## monoclinic Zr6C5N (C2/m)
PET-OMat-S (machine-learned potential) results
bulk modulus: 218 GPa

## tetragonal Ba3ZnP2Se (P4/mmm)
MACE-MPA-0 (machine-learned potential) results
volume: 35.0 Å³ per atom

## orthorhombic Ga3AlAs4 (Amm2), pressure: 6 GPa
GFN1-xTB (tight binding) results
volume: 21.6 Å³ per atom

## orthorhombic YNbCoAu (Amm2), -1.5% [001] uniaxial strain
DFT (r2SCAN) results
lattice constant a: 4.037 Å
lattice constant b: 3.371 Å
lattice constant c: 10.99 Å
density: 9.721 g/cm³
mean distance to the nearest neighbour: 2.655 Å
shortest distance from Y to its first shell of neighbours: 2.615 Å

## monoclinic HfSi5N8 (Pm)
PET-MAD-S 1.6 (machine-learned potential) results
remark: without LO-TO splitting
highest zone-center phonon frequency: 1119 cm⁻¹

## β-Si3N4, under biaxial strain of +0.8% in the (0001) plane
PBE+D3 results
calculated band gap: 4.31 eV
experiment: unstrained Si3N4 (amorphous): band gap = 5.0 eV (298 K)

## orthorhombic Mn2CoNi (Pmmm), under biaxial strain of +2.4% in the (010) plane
DFT (PBE) results
net magnetic moment: 0.17 μB per atom

## hexagonal WC, pressure: 12 GPa
DFT (PBE) results
lattice constant a: 2.891 Å
lattice constant c: 2.825 Å
density: 15.90 g/cm³
mean distance to the nearest neighbour: 2.187 Å
shortest distance from C to its first shell of neighbours: 2.187 Å
longest distance from C to its first shell of neighbours: 2.187 Å
experiment: WC (P-6m2) at ambient pressure: density = 15.8 g/cm³ (ceramic, sintered); WC (hP2, P-6m2) at ambient pressure: a = 2.91 Å

## orthorhombic SnGeO2 (Cmc21)
HSE06@PBE results
calculated smallest direct gap: 3.050 eV

## hexagonal NbWMo2Se8 (P-6m2), uniaxial [1-100] strain of +1.5%, laterally clamped
GFN1-xTB (tight binding) results
remark: doubtful: it relaxed to a cell whose proportions differ from the given one's by over 8%
density of states within about 0.4 eV of the Fermi level: 0.334 states/eV per atom
energy relative to the unstrained cell: 1.799 meV/atom
uniaxial stress, positive in tension: 1.891 GPa

## tetragonal Sc6HgAlC2 (P4/mmm), under biaxial strain of -2.25% in the (001) plane
DFT (PBEsol) results
lattice constant a: 4.360 Å
lattice constant c: 9.083 Å
density: 5.013 g/cm³
mean distance to the nearest neighbour: 2.379 Å
shortest distance from Hg to its first shell of neighbours: 3.083 Å
longest distance from Hg to its first shell of neighbours: 3.167 Å

## trigonal SiAs2CSe5 (P3m1), with the lattice vectors of GeAs2CSe5
DFT-LDA results
calculated band gap: 0.00 eV

## monoclinic AlIn3PAs3 (Pm), pressure: 3 GPa
DFT (PBE) results
volume: 25.7 Å³ per atom

## orthorhombic TiIr3O8 (Cmmm)
SevenNet-0 (machine-learned potential) results
volume: 11.0 Å³ per atom

## rhombohedral ScAl5N6 (R3)
SevenNet-l3i5+D3(BJ) (machine-learned potential) results
volume: 10.9 Å³ per atom

## trigonal PdAl2Si2 (P-3m1)
DFT-LDA results
lattice constant a: 3.650 Å
lattice constant c: 7.199 Å
density: 4.330 g/cm³
mean distance to the nearest neighbour: 2.457 Å